Compound  Case  Functional  E_kin,⊥ of the Mo atom at 134.95 fs [eV]  E_kin,⊥ of the Mo atom at 176.72 fs [eV]  E_kin,⊥ of the Mo atom at 229.45 fs [eV]
initially clean Mo(110) with 10.7 H atoms added per nm²  recoil ejection of Mo from the surface, Mo kicked along the outward surface normal with 8.651 eV, bonded by 10 Mo-Mo and 3 Mo-H bonds, 1.06 Å beneath the topmost atom, 0.84 nm² supercell, T = 0 K, single trajectory  r2SCAN molecular dynamics  0.93  0.56  0.39